DFT results

Within r²SCAN on HSE06 geometries, a Be substitutional on Si paired with a vanadium substitutional on Si in 4H-SiC (4H polytype, charge 0, spin 1/2, on the hexagonal site of Si and the quasi-cubic site of Si, about C1 symmetry, nucleus: C with 4 Si at 1.89 to 1.90 Å, 2.97 Å from the atom with the most spin) (remark: in a test radical the isotropic part was over 25% off the all-electron value) is found to have a ¹³C isotropic hyperfine parameter a_iso of 16.4 MHz and a dipolar part of the ¹³C hyperfine interaction, (A∥ − A_iso)/2 of 7.55 MHz.
Within DD-PBE0 on HSE06 geometries, Li on C's site in C [Fd-3m] (charge +1, spin 1, about C3v symmetry, nucleus: C with 3 C at 1.47 to 1.52 Å and 1 Li at 1.73 Å, with the most spin, mean of 3 alike) (remark: may be spin-contaminated) is found to have a ¹³C isotropic hyperfine parameter a_iso of 36.9 MHz, a dipolar part of the ¹³C hyperfine interaction, (A∥ − A_iso)/2 of 29.7 MHz and a N↑ − N↓ in the atom's Voronoi cell of 0.475 electrons.